1. bare (0001) face of ruthenium, reaction Ru(tmm)(CO)3 → Ru(tmm)(CO)2* + CO* (Ru(tmm)(CO)3 = tricarbonyl(trimethylenemethane)ruthenium), in-plane cell area 1.01 nm², pressure of the gas 10 Pa: transition-state theory on r2SCAN+rVV10 (remark: this method missed its lab check on sticking probabilities; an unconfirmed saddle; the adsorbed molecule has a nearly broken bond; with estimated vibrations) lg(A/s⁻¹) for the forward reaction of the adsorbed reactant, T = 250 °C 13.8, log10 k_fwd (k_fwd in s⁻¹, adsorbed reactant) at 250 °C 10.2
2. MoO2(ads) → MoO(ads) + O(ads) on tetragonal MoSi2(110) (Mo/Si termination): RPBE//rev-vdW-DF2 (remark: this method puts whole depositions too far uphill) ΔE_r (each adsorbed species calculated separately) 0.95 eV
3. amorphous SiO2 with 4.1 OH per nm², reaction O-H* + Ru(PhEt)(Et-chd) → O-Ru(PhEt)(Et-chd·H)* (Ru(PhEt)(Et-chd) = (1-ethyl-1,4-cyclohexadiene)(ethylbenzene)ruthenium) at a full inhibitor layer of (dimethylamino)trimethylsilane (bound by SiMe3(NMe2) + H* → SiC3H9* + C2H7N; 2.8 per nm²), 1.45 nm² cell: r2SCAN+rVV10 (remark: a spectator ligand has slipped on or left its metal; an unconfirmed saddle; one patch of a glass that a learned potential made; the slab has a lower form) partial charge of the reacting O atom at the transition state from Bader analysis -1.50 e, partial charge of the reacting H atom at the transition state from Bader analysis 0.42 e, partial charge of the reacting Ru atom at the transition state from Bader analysis 0.80 e, partial charge of the reacting C atom at the transition state from Bader analysis -0.29 e
4. gas-phase reaction Cr(CO)5(NCMe) → Cr(CO)5 + MeCN, NCMe: acetonitrile: a collision-limit estimate on ωB97M-V//PBE0-D3(BJ) (remark: not checked against measurements) upper-limit estimate of log10(k_∞ / s⁻¹) at T = 200 °C 5.4, upper-limit estimate of log10(k_∞ / s⁻¹) at T = 300 °C 7.7, upper-limit estimate of log10(k_∞ / s⁻¹) at T = 400 °C 9.3
5. gaseous HfCp⁻, triplet, anion of: (cyclopentadienyl)hafnium: r2SCAN-D4//ωB97X-D3(BJ) (remark: more diffuse functions might bind the anion more) singlet energy relative to the triplet (without ZPE) 0.36 eV
6. aqueous cleavage of the Sn-O bond of Sn(CH3)(OH)2-OSn(OH)2CH3 (a cluster model of a tin-oxo resist) by HF2⁻ with NH4⁺, with 3 extra waters treated explicitly, 1 mol L⁻¹ preassembled etchant, metal first coordinates the incoming group: ωB97M-V/C-PCM//B3LYP-D4 (remark: this method missed its lab check; includes the metal's uptake of water; the metal may hold too few waters; forms with a further bridge, which can be much lower, were left out) free energy of the pre-reaction complex with respect to the isolated reactants at 25 °C -7.5 kJ/mol, activation free energy from the separated reactants to the first transition state (Sn–F bond formation) at 25 °C 2.1 kJ/mol, Gibbs free energy at 25 °C of intermediate Int1 (after the metal binds a new ligand other than water, before bond cleavage) referenced to the infinitely separated reactants -50.5 kJ/mol, G_rel(TS2) at 25 °C (Sn–F bond making, isolated reactants = 0) -6.0 kJ/mol, Gibbs free energy of the second intermediate (bond intact, new non-water ligand on the metal) relative to the separated reactants at 25 °C -50.2 kJ/mol, Gibbs energy ΔG of transition state 3 (involving 2 hydrogen transfers) at 25 °C referenced to the reactants at infinite separation -17.3 kJ/mol
7. hydroxylated m-HfO2(-111) slab with 2.3 singly coordinated and 2.3 bridge-bonded OH groups per nm² of surface, C atom (in C3H7Cl2Si; bonded to 2 H and 2 C) of reacted Si(nPr)Cl3 (split into C3H7Cl2Si (on Hf and O) and Cl (on Hf)), θ = 0.76 nm⁻²: r2SCAN+rVV10 (remark: other products may be lower) C-H bond distance 1.09 angstrom, shortest C–C bond length 1.52 angstrom, maximum C–C bond length 1.54 angstrom, z − z(top heavy atom of the adsorbate-free surface) 2.4 angstrom
8. a-Ta2O5 with a surface OH coverage of 4.7 per nm², (dimethylamino)trimethylsilane adsorbed, in-plane cell area 1.27 nm², pressure of the gas 10 Pa: transition-state theory on r2SCAN+rVV10 (remark: not checked against measurements; one patch of a glass that a learned potential made; the slab has a lower form) lg θ_eq for molecular adsorption at 250 °C, with no reactions considered -4.2
9. dissociative electron attachment to gas-phase GaBr2 yielding GaBr⁻ + Br: B2GP-PLYP-D3(BJ)//ωB97X-D3(BJ) (remark: not checked against measurements) thermochemical onset at 0 K 1.28 eV
10. gas-phase reaction Al(CH3CH(CH2)CH3)2(acac) → Al(CH3CH(CH2)CH3)(acac) + CH3CH(CH2)CH3, acac: acetylacetonate: ωB97M-V//PBE0-D3(BJ) (remark: not checked against measurements) Δ_rH(298 K) 317.4 kJ/mol
11. gas-phase ion-pair formation e⁻ + Y(MeCp) → Y⁺ + MeCp⁻ + e⁻: B2GP-PLYP-D3(BJ)//ωB97X-D3(BJ) (remark: not checked against measurements; a ground state's spin is unsure) thermochemical onset at 0 K 8.62 eV
12. surface decomposition of CH3CH2CH3* to CH3CHCH3* + H* on the Si termination of tetragonal-phase WSi2(112): r2SCAN+rVV10//rev-vdW-DF2 (remark: not checked against measurements) ΔE_r (each adsorbed species calculated separately) -1.05 eV
13. Si (Fd-3m), sheared along [001] on (110), cell otherwise free to relax: DFT (r2SCAN) volumetric strain at a shear strain of 1.4% 0.0 %, volumetric strain at a shear strain of 3.5% 0.0 %, volumetric strain at a shear strain of 7% 0.0 %, volumetric strain at a shear strain of 10.5% 0.0 %, volumetric strain at a shear strain of 14% 0.0 %, volumetric strain at a shear strain of 17.5% -0.2 %
14. SiH2(NEt2)2 adsorbed on fluorinated wurtzite ZnO(10-10), with 11.9 F per nm², coverage 0.50 per nm², reacted: its Si on 1 F, rearranged, and in the adsorbate 1 Si-H bond opened and 1 N-H bond formed, and in the surface 1 Zn-F bond opened and 1 Zn-F bond formed: rev-vdW-DF2//r2SCAN+rVV10 (remark: not checked against measurements; electrons probably enter the slab's conduction band, so it's sensitive to the cell and method; the surface is metastable, as it has a lower form; other products may be lower) energy change on reactive adsorption of the gas-phase molecule (negative if exothermic) -1.97 eV
15. Ga3≡N• dangling bond near the Si3N4/polar GaN interfaces, interface 2 (Si3N4 on N-polar GaN(000-1)), 1.0 Å into the GaN: hybrid DFT (HSE06) (remark: one site in one model; this method failed its lab check on Si and SiC) vertical CTL from q = 0 to q = -1 with respect to the GaN VBM 2.08 eV, relaxation energy after the vertical transition from charge 0 to -1 0.70 eV, vertical CTL from q = -1 to q = 0 with respect to the GaN VBM 0.76 eV, relaxation energy after the vertical transition from charge -1 to 0 0.62 eV, offset ΔQ of the potential energy minima in the configuration coordinate diagram, 0/-1 1.9 amu^½ Å
16. cubic Sc2O3 (Ia-3), B hopping between interstitial positions, path: the lowest for long-range travel, charge +3: hybrid DFT (HSE06) (remark: a rival form or path lies close; not checked against measurements) lowest principal value of the migration dipole tensor, P_saddle − ⟨P_ground⟩ with the ground state averaged over its orientations (positive when it dilates the lattice) -11.0 eV, middle eigenvalue of ΔP = P_saddle − ⟨P_ground state⟩, with ⟨ ⟩ the average over orientations (positive for lattice expansion) 1.6 eV, highest principal value of the activation elastic dipole tensor (saddle point minus orientation-averaged ground state, positive for expansion) 2.6 eV